DD-PBE0 on HSE06 geometries predicts that Be_{B}–v_{N} in h-boron nitride (at the measured lattice, charge +1, spin 1/2, about Cs symmetry, nucleus: N with 3 B at 1.38 to 1.48 Å, 1.38 Å from the atom with the most spin, mean of 2 alike, the higher in isotropic coupling's size of 2 such) (remark: this charge is never the stable one) has a ¹⁴N isotropic hyperfine coupling constant of 7.12 MHz, a ¹⁴N dipolar HFCC A_dip (A∥ = A_iso + 2A_dip) of 2.24 MHz and a net spin within the atom's Voronoi cell of 0.026 electrons.
r2SCAN predicts that cadmium monosulfide (CdS) in F-43m (in shear on (111) along [1-10], other stresses relaxed) has a strain along the plane normal under 21% shear of -1.1 %, a strain along the plane normal under 24.5% shear of -1.6 %, a strain along the plane normal under 28% shear of -2.2 %, a strain along the plane normal under 31.5% shear of -2.8 %, a strain along the plane normal under 35% shear of -3.2 % and a strain along the plane normal under 36.8% shear of -3.4 %.
r2SCAN predicts that β-Ga2O3 (C2/m) containing Bi_Ga defects at 6.3×10²⁰ cm⁻³ (1.67% of all Ga sites) (periodic array of neutral dopants, site beside 6 O, at the undoped r2SCAN lattice, no spin-orbit coupling) (remark: not checked against measurements) has a change in VBM energy due to doping, with the host atom cores as reference of -0.005 eV, a spectral weight retained by the valence band edge of 97 %, a Bi share of the VB edge of 0.1 %, a CBM shift upon doping, with host-core alignment of 0.177 eV, a spectral weight retained by the conduction band edge of 85 % and a Bi contribution to the conduction band minimum of 2.5 %.
r2SCAN predicts that a Ga atom (bonded to 4 O; 2.62 Å from the defect) at interstitial H (charge +1; as a hydroxyl; nearest metals Ga at 2.4 Å, Ga at 2.5 Å, Zn at 2.5 Å, Ga at 2.6 Å and Ga at 3.4 Å) in Ga-Zn-O in the amorphous phase (Ga:Zn at. ratio 2:1) (remark: not checked against measurements; a learned potential made the glass; includes a lasting rearrangement of the glass; without the cell's charged background, about 0.2 eV higher per unit of positive charge; with the core hole its sign may differ) has an initial-state chemical shift of the Ga 1s binding energy from its mean in the defect-free film of -0.02 eV and a defect-induced initial-state shift in the Ga 1s binding energy of the same atom of 0.08 eV.
rev-vdW-DF2 with HSE06 band edges gives Ag on La's site in cubic La2O3 in Ia-3 (on the 24d site with 6 O neighbours at a mean 2.45 Å, with the pure elements as reservoirs) (remark: not checked against measurements) a formation energy with the Fermi level at midgap of 8.37 eV and a q minimizing the formation energy E_f(q) at EF = Eg/2 above the VBM of -2 e.
DD-PBE0 on HSE06 geometries predicts that As on N's site next to F on N's site in wurtzite GaN in P63mc (charge +1, spin 1/2, about C1 symmetry, nucleus: Ga with 2 N at 1.92 Å and 1 As at 2.28 Å, with the most spin) (remark: this charge is never the stable one; the isotropic part lacks core polarization) has an isotropic hyperfine parameter a(⁶⁹Ga) of 1266 MHz and a ⁶⁹Ga anisotropic hyperfine parameter b (A∥ = a + 2b) of 83.8 MHz.
r2SCAN+rVV10 gives initially bare monoclinic WO3(001), after replacing 5.5 O per nm² by S (1.08 nm² cell) a broken back-bond count per simulation cell of 0.
r2SCAN gives polar orthorhombic (Pca21) HfO2 with La on 3.12% of the cation sites and H on 1.56% of the anion sites (stress-free, one quasi-random Hf31LaO63H cell, lowest unconstrained path found for polarization reversal in 32 formula units) (remark: not checked against measurements) a switching barrier Eb of 64.5 meV per formula unit.
PBEsol predicts that the band of the antisymmetric Si-C stretch of CH3 bonded to Mo and Si (one mode per cell) at the reacting site after the step SiMe3(NMe2) → SiMe3* + NMe2* on clean (110) surface of molybdenum (1.1 nm² cell) (remark: such values missed their lab check in r2SCAN+rVV10; the product may have lower forms) has a harmonic frequency of 630 cm⁻¹.
harmonic transition-state theory on rev-vdW-DF2 predicts that the reaction Ru(MeCp)2* → Ru(cyclo[C(CH2)CHCHCHCH])(MeCp)* + H* on Ru(0001) precovered with 10.1 H per nm² (1.59 nm² cell) (remark: this method missed its lab check on clean surfaces' barriers; the search may have missed a lower arrangement of the layer; any barrier to entering the layer is left out; may be too fast, as any rise to the separated fragments isn't counted) has a log10 of the reactive uptake coefficient at 300 °C, excluding site blocking by the layer of 0.0.
r2SCAN predicts that an O atom (bonded to 1 In and 3 Zn; 3.26 Å from the defect) at an O vacancy with one H 2.1 Å away (charge -1; as H on metal; the missing O was bonded to 2 In and 2 Zn; the metals nearest to the vacant site are In at 1.4 Å, Zn at 2.2 Å, Zn at 2.6 Å, Zn at 2.7 Å and In at 2.7 Å) in a-In–Ga–Zn–O with cation ratio In:Ga:Zn = 5:1:6 (remark: such values missed their lab check; a learned potential made the glass; the structure isn't a minimum in HSE06; it may ionize in a larger cell; metals trap two of the electrons, and in HSE06 such forms are almost never as stable as charge +1) has a ¹⁷O NMR quadrupolar coupling parameter C_Q of 3.03 MHz and an electric-field-gradient (EFG) asymmetry η of 0.36.
r2SCAN ΔSCF on r2SCAN+rVV10 geometries gives a Mo atom (in C5MoO5; bonded to 5 C, and to 2 Ta of the surface) of the adsorbed product of the step Mo(CO)6 → Mo(CO)5* + CO* on clean (110) surface of tantalum (coverage 0.81 per nm²) (remark: not checked against measurements; the product may have lower forms; less sure for a transition metal in a compound) a vacuum-referenced Mo 3d5/2 binding-energy shift from Mo bonded to 6 C in gas-phase molybdenum hexacarbonyl (using the adsorbate-free surface's work function) of -2.08 eV, an initial-state part of the Mo 3d5/2 shift (relative to Mo bonded to 6 C in gaseous hexacarbonylmolybdenum, after adding the adsorbate-free surface's work function) of 0.66 eV and a final-state (screening) part of the Mo 3d5/2 shift (relative to Mo bonded to 6 C in gaseous hexacarbonylmolybdenum, after adding the adsorbate-free surface's work function) of -2.74 eV.
HSE06 ΔSCF predicts that a Ge atom (bonded to 3 Si at 2.36 to 2.37 Å and 1 Ge at 2.43 Å; 4.5 Å from the defect's centre; 7.7 Å into the Si0.75Ge0.25 from the other interface) at interstitial H (charge -1; 8.9 Å into the Si0.75Ge0.25 from the interface) in a stack of SiO2-capped Si0.75Ge0.25(001) pseudomorphically strained to silicon (remark: atoms' shifts narrowly missed their lab check; one small model of the interface; the alloy is an ordered stand-in) has a Ge 2p XPS chemical shift relative to the average binding energy inside defect-free Si0.75Ge0.25 of -0.31 eV.
r2SCAN predicts that F_{O}–N_{O} in cubic yttrium sesquioxide (charge 0) has an Y Bader charge (mean of 2 atoms, 3.3 Å from defect centre) of 2.17 e, a Bader charge on a single O atom at 3.4 Å from the defect centre of -1.46 e, a Bader charge on a single Y atom at 3.4 Å from the defect centre of 2.16 e, a Bader charge on a single O atom at 3.7 Å from the defect centre of -1.46 e, a Bader charge on a single O atom at 4.2 Å from the defect centre of -1.47 e and a Bader charge on a single O atom at 4.4 Å from the defect centre of -1.46 e.
PBEsol predicts that Cl randomly substituted for W in wolfram (W) in Im-3m (6.0 per 100 lattice sites) (remark: many defects may have changed form on relaxing) has a Fermi-level DOS per atom of 0.46 states/(eV atom).
r2SCAN ΔSCF on r2SCAN+rVV10 geometries gives a Ru atom (bonded to 6 C, and to 2 Ru and 2 Al of the surface) of intact adsorbed RuCp2 on bare RuAl (110) substrate (coverage 1.00 per nm²) (remark: its lab check passed, but had no case like this; partly dissociated, with a bond stretched by over 18%; its calibration, in a metal, may not carry over; at best metastable, as a reacted form is lower; less sure for a transition metal in a compound) a binding energy of the Ru 3d5/2 photoemission line (zero at the Fermi level, calibrated using one measured line) of 279.70 eV.
PBEsol ΔSCF on r2SCAN+rVV10 geometries predicts that an O atom (in C2H5Cl2HfO2; bonded to H, C and Hf) of the adsorbed product of the step O-HfCl3* + glycol → O-HfCl2(OCH2CH2OH)* + HCl (earlier: HfCl4 binds at O-H and loses Cl as HCl) on α-cristobalite SiO2(101) surface with 4.9 single silanol groups per nm² (coverage 0.61 per nm²) (remark: not checked against measurements; the product may have lower forms) has a core-level O 1s binding-energy shift (relative to O bonded to H and C in gaseous glycol, a mean over 2 such atoms) of 1.27 eV.
r2SCAN+rVV10 gives the reaction La-O + CH3OH → La-OCH3 + H-O of one molecule with one La-O bond in amorphous phase of La2Si2O7 (at one 2.64 Å bond picked as typical, with the attacked La bonded to 8 O, and the leaving O to 1 Si and 3 La at angles of 94°, 98° and 113° to the bond, at the transition state) (remark: a learned potential made the glass; other bonds change too) a wavenumber of the imaginary mode with the remaining glass immobilised of 482 cm⁻¹, a La(attacked)–O(leaving) distance of 3.06 Å, a La–O distance (attacked atom to the molecule's O) of 2.59 Å, a distance of the transferred hydrogen atom from the molecule's oxygen atom of 2.13 Å and a distance between the leaving O and the transferred H of 0.97 Å.
optB88-vdW//rev-vdW-DF2 predicts that the surface dissociation step CH3N(CH2)CH2CH2N* + * → CH2N(CH2)CH2CH2N* + H* on Co/Si-terminated CoSi2(110) (remark: the same calculation in rev-vdW-DF2 missed its lab check) has a transition-state energy relative to the adsorbed reactant of 1.15 eV.
ωB97X-D3(BJ) gives the gas-phase ligand exchange BH(CH3)2 + BH3 → BH2CH3 + BH2CH3 a B–C bond distance (reacting bond, first reactant) of 1.57 Å, a Mayer bond order in reactant 1 of the B–C bond involved in the reaction of 1.17, an atomic charge of B in the first reactant from Hirshfeld population analysis of 0.19 e, a length of the reacting B–H bond in the second reactant of 1.20 Å, a MBO(B–H) for the reacting bond in the second reactant of 0.98 and a charge on the boron centre in the second reactant by Hirshfeld partitioning of 0.18 e.
ωB97M-V/SMD//B3LYP-D4 predicts that the Si-N bond-breaking reaction in wet etching of silicon nitride by aqueous H3PO4 plus H3O⁺ (cluster model Si(NH2)(OH)2-N(SiH3)2) (3 further explicit waters, etchant at 1 mol/L, its parts already together, associative path) (remark: this method missed its lab check) has a ΔG of the reactant complex vs. separated reactants (25 °C) of -11.2 kJ mol⁻¹, a Gibbs free energy of the first transition state (Si-O bond formation) relative to the separated reactants at 25 °C of -2.2 kJ mol⁻¹, a free-energy difference at 25 °C (first intermediate, an adduct, minus separated reactants) of -26.9 kJ mol⁻¹, a Gibbs free energy of TS2 (2 H transfers) relative to the separated reactants at 25 °C of 21.0 kJ mol⁻¹, a second-intermediate free energy referenced to the free reactants (adduct, 25 °C) of -21.1 kJ mol⁻¹ and a free energy of the third transition state (Si-N bond breaking) with respect to the isolated reactants at 25 °C of -12.5 kJ mol⁻¹.
r2SCAN predicts that the point defect Ru_{Si} in rhodium monosilicide (RhSi) in Pnma has a Bader charge on Ru of -0.18 e, a μ(Ru) of 0.52 Bohr magnetons, a relaxation volume ΔV_rel of 4.3 Å^3, a minimum Ru-Si distance of 2.42 Å and a minimum Ru-Rh distance of 2.53 Å.
r2SCAN predicts that Al_{Hf}–In_{Hf} in m-hafnium(IV) oxide (charge -2) has an O QTAIM charge (single atom, 3.9 Å from the defect centre, lower-valued of 2 site types there) of -1.41 e, a Bader charge of one O atom 3.9 Å from the defect center (higher value of the 2 types at that distance) of -1.34 e and a Bader charge on a single O atom at 4.2 Å from the defect centre of -1.35 e.
harmonic transition-state theory on RPBE//rev-vdW-DF2 predicts that decomposition of adsorbed COOH to adsorbed CO and adsorbed OH on Hf/N-terminated HfN(100) has a log10 k_fwd (s⁻¹) at 200 °C of 7.3, a log10 k_fwd (s⁻¹) at 300 °C of 8.2, a log10 k_fwd (s⁻¹) at 400 °C of 8.9 and a log10(k_rev/s⁻¹) at 300 °C, per site at unit coverages of -1.5.
TASK on r2SCAN+rVV10 geometries predicts that 2H-MoTe2:N (P63/mmc, 6.25% Te-site substitution, [N] = 1.6×10²¹ cm⁻³) (bulk layered crystal, periodic array of neutral dopants, at the undoped r2SCAN+rVV10 lattice, no spin-orbit coupling) (remark: not checked against measurements; one dopant per cell can't show mixed charge states) has a number of free carriers per dopant atom in the host bands of 0.00.
LC-ωPBE-D3(BJ)/SMD//B3LYP-D4 predicts that the aqueous-phase hydrolysis of the Ti-O linkage by H3O⁺ in the Ti(OH)3-OTi(OH)3 cluster representing TiO2 (3 further explicit waters, etchant at 1 mol/L, hydrolysis) (remark: this method missed its lab check; the change with temperature is unreliable; the metal has fewer neighbors than in many solids, so may react far more easily than its film; the metal may hold too few waters; ωB97M-V's barriers on metals are below measured ones; forms with a further bridge, which can be much lower, were left out) has a common logarithm of the transition-state theory (TST) rate per bond per second in 1 molar etchant at 80 °C of 7.5 and a common logarithm of the transition-state theory (TST) rate per bond per second in 1 molar etchant at 160 °C of 6.4.
r2SCAN+rVV10//rev-vdW-DF2 predicts that (CH3)2NNH2 adsorbed on Rh(111) precovered with 2.5 Me-amd per nm² (1.57 nm² cell, Me-amd: N,N'-dimethylacetamidinate) (remark: the same calculation in rev-vdW-DF2 missed its lab check on clean surfaces; the slab's lower magnetic state isn't used) has an adsorption energy E_ads (negative = bound) of -1.34 eV.
r2SCAN on r2SCAN+rVV10 geometries gives an O atom (in a molecule with no bond to the surface; bonded to C and Ir; one of 6 alike) of intact adsorbed Ir(acac)3 on α-Al2O3 (0001) (hydroxylated, bridging OH: 15.3 nm⁻²) (coverage 0.73 per nm²) a Bader charge on O in the ground state of -1.11 e, a net Bader charge of the core-ionized oxygen atom, core-hole charge included of -0.69 e and a ΔN_Bader of the adsorbate (core-hole state minus ground state, overestimates charge transfer) of 0.05.
r2SCAN gives Sc_{Mg}–H_{i} in magnesium monoxide (MgO) (charge 0, C3v symmetry, local vibrational mode: the 2nd highest of 2, 2-fold degenerate) a change in harmonic wavenumber upon deuteration at the defect's H site of -447.2 cm⁻¹ and a harmonic isotopic frequency ratio ω_H/ωD (D substituted for the H atom of the defect) of 1.387.
PBEsol on r2SCAN geometries predicts that the point defect Cd_{Nb} in niobium disilicide (NbSi2) in P6_222 (remark: not checked against measurements) has a solution energy of Cd relative to bulk Cd and bulk Nb of 4.25 eV.
r2SCAN predicts that an In atom (bonded to 6 O; 3.40 Å from the defect) at interstitial H (charge -1; as a hydroxyl; nearest metals Ga at 2.4 Å, In at 2.8 Å, Ga at 2.9 Å, Ga at 3.1 Å and Ga at 3.4 Å) in amorphous In-Ga oxide (In:Ga = 1:2) (remark: not checked against measurements; a learned potential made the glass; metals trap two of the electrons, and in HSE06 such forms are almost never as stable as charge +1; without the cell's charged background, about 0.2 eV higher per unit of positive charge; with the core hole its sign may differ) has an initial-state chemical shift of the In 1s binding energy from its mean in the defect-free film of -0.37 eV and a defect-induced initial-state shift in the In 1s binding energy of the same atom of 0.22 eV.
r2SCAN gives an In atom (with a share of the trapped electrons; neighbours O at 2.15, 2.19, 2.22 and 2.33 Å; nearest metal Ga at 2.68 Å; 4.92 Å from the defect) at an O vacancy holding one H (charge -1; as H on metal; the missing O was bonded to 1 In, 2 Ga and 1 Zn; nearest metals Zn at 1.9 Å, Ga at 1.9 Å, In at 2.5 Å, Ga at 2.9 Å and Ga at 3.1 Å) in InGaZnO4 (amorphous) (remark: such values missed their lab check, which had only other elements; a learned potential made the glass; it may ionize in a larger cell; metals trap two of the electrons, and in HSE06 such forms are almost never as stable as charge +1; includes a lasting rearrangement of the glass) a C_Q(¹¹⁵In) of 162 MHz and an electric-field-gradient (EFG) asymmetry η of 0.76.